Computed values

Sc2Si3Ge (Pm) was studied in DFT (PBEsol) (remark: doubtful: it relaxed to a cell whose proportions differ from the given one's by over 8%), where its atomic volume equals 17 A^3/atom. Hg4SrAs2 (R-3m) (-0.8% uniaxial deformation along [11-20]) was studied in DFT (r2SCAN) (remark: doubtful), where its elastic strain energy equals 0.113 meV per atom. Within DFT (r2SCAN), In2AlBN4 (P-6m2) is found to have an atomic volume of 12 A^3/atom. GaVO4 (Pnc2) (lattice fixed to that of GaNbO4) was studied in mBEEF, where its hole effective mass (harmonic mean over directions) equals 2.177 m_0. Within DFT (r2SCAN), Cu5Ge (R32) is found to have a bulk modulus B of 151 GPa. Within hybrid DFT (HSE06), NaCaAs (F-43m) is found to have a density ρ of 2.752 g cm⁻³, an avg. NN distance r_NN of 3.002 Å, an a of 6.932 Å and a ⟨d_NN⟩ (As site, 8-fold coordination) of 3.002 Å. Within vdW-DF-C09, FeCoNi2 (Pmm2) (strained +1.5% in shear between [001] and [100]) is found to have a calculated bandgap energy of 0.0 eV. Ga2B5N6P (R3m) (biaxially strained by +2% in the (0001) plane) was studied in DFT (r2SCAN), where its (0001) out-of-plane strain equals -0.578 %.